Computed values

compound	symmetry	theory	remark	mixing energy relative to Ti3Rh2Cu2Al and Nb3Rh2Cu2Al in the Pmm2 structure [meV per atom]
Ti2NbRh2Cu2Al	Pmm2	mBEEF	doubtful: it includes the strain energy of another functional's geometry	6.036